We ran r2SCAN+rVV10 on C9H16B10O (P-1) and found that its E above hull is 160 meV/atom, its atomisation energy per atom is 4.94 eV per atom and its mass per unit volume is 1.29 g cm⁻³.